Computed values

According to r2SCAN+rVV10 and r2SCAN, rhombohedral MoTeS [R3m, rhombohedral] has a strongest IR peak position of 164 1/cm, an IR intensity of the most intense mode of 76.5 km/mol, an IR intensity summed over all modes of 162 km/mol and an ωLO,max of 417 1/cm. According to r2SCAN, triclinic Cs2Mg(H2P2O7)2·2H2O [P-1, triclinic] has a strongest IR peak position of 2667 1/cm, an IR intensity of the most intense mode of 8505 km/mol, an IR intensity summed over all modes of 34485 km/mol and an ωLO,max of 3554 1/cm.